A cobalt interstitial in fluorite CaF₂ (in the lowest form on its migration path) was studied in PBEsol (remark: not checked against measurements), where its relaxation volume of the defect with charge +1, electron chemical potential at the VBM equals 9.9 Å^3 and its defect relaxation volume in charge state +1 at EF = E_CBM equals 20.7 Å^3.
the first transition state in the aqueous cleavage of the Si-Ge bond of Si(OH)3-Ge(GeH3)3 (a cluster model of SiGe) by HF (3 further explicit waters, etchant at 1 mol/L, associative path; at this point: Si-F forms and 2 H transfers) was studied in ωB97M-V/SMD//B3LYP-D4, where its WBI of the Si–Ge bond to the leaving group equals 0.82, its IAO partial charge of the central Si equals 1.61 e, its q_IAO(leaving Ge) equals -0.22 e and its Wiberg bond order (WBO) of the forming silicon–fluorine bond equals 0.35.